Computed values

formula & case & functional & remark & result \\
\hline
bare Ru(0001) & reaction RuCpEt(CO)2 → Ru(C5H5)Et(CO)* + CO* (RuCpEt(CO)2 = dicarbonyl(cyclopentadienyl)(ethyl)ruthenium) at a full inhibitor layer of acetylacetone (enol) (bound by Hacac → C5H7O2* + ½ H2; 2.5 per nm²), less one molecule per cell,, 1.57 nm² cell & rev-vdW-DF2//r2SCAN+rVV10 & not checked against measurements & energy of the adsorbed products relative to the separated reactants -1.17 eV \\
amorphous Si$_{2}$N$_{2}$O network & reaction Si-O + HCl → Si-Cl + H-O of one molecule with one Si-O bond, at one 1.6 Å bond picked as typical, with the attacked Si bonded to 3 O and 1 N, and the leaving O to 2 Si at an angle of 145° to the bond & r2SCAN+rVV10 & this method missed its lab check on reaction energies; a learned potential made the glass; other bonds change too; the attacked bond doesn't fully break & overall reaction energy from the free gas molecule and guest-free glass to the product (negative if downhill) 1.61 eV \\
reaction Sc(MeCp)* → Sc* + (MeCp)* on Al/Sc-terminated Al3Sc(111) & - & r2SCAN+rVV10//rev-vdW-DF2 & this method puts whole depositions too far uphill & energy of reaction with all species adsorbed separately 1.56 eV \\
the reaction Ir(acac)(CO)* → Ir(acac)* + CO* on Ir(211) & acac: acetylacetonate & r2SCAN+rVV10//rev-vdW-DF2 & this method puts whole depositions too far uphill & energy of reaction with all species adsorbed separately -0.43 eV \\